First-principles data

1. SrMnP [P4/nmm], Re substituting for Mn, 1 in 8: r²SCAN (remark: doubtful) length of lattice vector a 3.819 Å, lattice constant c 9.557 Å, ⟨d⟩ from the doped site to its 4 NNs 2.362 Å, volume change per atom 3.014 %
2. TiNb<sub>3</sub>Hf<sub>2</sub>C<sub>6</sub> [C2/m], (100)-oriented surface, 4.8 Å thin film: GGA-PBEsol work function Φ 3.6 eV
3. MnMgF<sub>4</sub> [C2/c], (110)-oriented surface, 9.2 Å thin film: WC highest spin magnetic moment among all atomic sites 4.663 μB
4. BiRu<sub>2</sub>Sc [Fm-3m], (110)-oriented surface, 4.5 Å thin film: PET-MAD-S 1.6 (machine-learned potential) surface formation energy 1.4 J/m2
5. Bi<sub>2</sub>Se<sub>3</sub>O<sub>10</sub> [C2/c], tellurium-on-bismuth substitution (Te<sub>Bi</sub>), sublattice concentration 1/4: WC total magnetization of the cell 1 μB, highest spin magnetic moment among all atomic sites 0.294 μB
6. AlZnAg<sub>2</sub>Te<sub>4</sub> [I-4], indium-on-aluminum substitution (In<sub>Al</sub>), sublattice concentration 1/4: WC (remark: doubtful: it includes the strain energy of another functional's geometry) substitutional energy 0.3 eV
7. Sn4SeTe3 [Cmmm], P substituting for Se, 1 in 4: BEEF-vdW (remark: doubtful) substitutional energy 1.3 eV
8. Ni<sub>2</sub>NbTe<sub>2</sub>Se [P2<sub>1</sub>/m], two-dimensional (2D) nanosheet, 1-layer: HSE06+D3(BJ) (remark: doubtful: it includes the strain energy of another functional's geometry) enthalpy of formation -0.3 eV per atom
9. MoNbCN [P-6m2]: r²SCAN-L electronic density of states near the Fermi level (within about 0.4 eV) 0.374 states/eV per atom
10. Mo2SSeTe2, sheet: GGA-PBEsol (remark: doubtful) CBM depth below vacuum 3.8 eV
11. CdY<sub>2</sub>Ge<sub>2</sub> [P4/mbm], mercury-on-cadmium substitution (Hg<sub>Cd</sub>), sublattice concentration 1/6: GGA-PBEsol electronic density of states near the Fermi level (within about 0.4 eV) 0.325 states/eV per atom
12. Zn<sub>2</sub>IrGe [P6<sub>3</sub>/mmc], (0001)-oriented surface, 8.2 Å thin film: HISS electronic density of states near the Fermi level (within about 0.2 eV) 0.188 states/eV per atom
13. AlTa [I4<sub>1</sub>/amd], (101)-oriented surface, 10.7 Å thin film: optB88-vdW (remark: doubtful: it includes the strain energy of another functional's geometry) surface formation energy 2.1 J/m2
14. Mn<sub>8</sub>N, film with its surfaces parallel to the (111) planes, ~8 Å thick: HSE12 (remark: doubtful: this k-mesh is coarse for a metal) work function Φ 4.3 eV
15. Au2SiTe4 [I-42m], (101) surface, 5.2 Å film: HISS work function Φ 5.8 eV
16. SnPb<sub>3</sub>S<sub>2</sub>Se<sub>2</sub> [P4/mmm]: rSCAN calculated VBM–CBM gap 0.0 eV
17. AlNi<sub>4</sub> [I4/m], (001)-oriented surface, 7.1 Å thin film: GGA-PBEsol work function Φ 4.9 eV
18. Ta2PdSe6 [C2/m], Bi substituting for Se (site 2 of 3), 1 in 18: HSE06+D3(BJ) electronic density of states near the Fermi level (within about 0.4 eV) 0.207 states/eV per atom
19. RbAlS2 [C2/c]: PET-MAD-S 1.6+D3(BJ) (machine-learned potential) G<sub>H</sub> 10.65 GPa, isotropic Young's modulus in the Voigt–Reuss–Hill (VRH) scheme 27.08 GPa, Poisson's ratio from the Hill-averaged bulk and shear moduli 0.271, longitudinal sound speed in the polycrystalline material 3.572 km/s, transverse sound velocity v<sub>t</sub> of the polycrystalline aggregate 2.002 km/s, Debye temperature Θ<sub>D</sub> from the average sound velocity 219.6 K
20. Ga4AlIn3As4Sb4 [Cm]: PET-OMAD-S (machine-learned potential) longitudinal sound speed in the polycrystalline material 3.705 km/s, transverse sound velocity v<sub>t</sub> of the polycrystalline aggregate 1.946 km/s, Debye temperature Θ<sub>D</sub> from the average sound velocity 212.9 K
21. ordered Zr<sub>4</sub>NiAl<sub>0.5</sub>Ga<sub>0.5</sub> [P422]: HSE cell volume per atom 19 Å³ per atom
22. Ga<sub>3</sub>CuAu<sub>4</sub>La<sub>2</sub> [P-4m2], cadmium-on-gold substitution (Cd<sub>Au</sub>) (site 2 of 3), sublattice concentration 1/16: GGA-PBEsol electronic density of states near the Fermi level (within about 0.4 eV) 0.569 states/eV per atom
23. Pt<sub>3</sub>Ru<sub>4</sub> [I4/mmm], (110)-oriented surface, 5.7 Å thin film: HSE (remark: doubtful: it includes the strain energy of another functional's geometry) surface formation energy 2.9 J/m2
24. Ga<sub>7</sub>As<sub>5</sub>Sb<sub>2</sub> [P1], neutral arsenic-on-antimony antisite (As<sub>Sb</sub>) (site 2 of 2), 28-atom cell, chemical potentials of the pure elements: AM05 (remark: doubtful: it includes the strain energy of another functional's geometry) formation energy E<sub>f</sub> -0.4 eV